First-principles data

Q: What does LAK on r2SCAN geometries give for an O atom (neighbours Ga at 1.84 Å (which has 4 O), Zn at 1.99 Å (4 O), Zn at 2.04 Å (4 O); 1.84 Å from the defect) at an O vacancy holding one H (charge +1; as H on metal; the missing O was bonded to 1 In and 2 Zn; nearest metals Zn at 1.8 Å, In at 2.2 Å, Zn at 2.3 Å, In at 2.8 Å and Ga at 3.1 Å) in InGaZnO4 (amorphous, quench rate = 270 K/ps) (remark: such values missed their lab check; a learned potential made the glass; includes a lasting rearrangement of the glass; the sign means little, as η is near 1)?
A: The nuclear quadrupole coupling constant C_Q of ¹⁷O is 2.62 MHz and the asymmetry parameter η of the electric field gradient tensor is 0.91.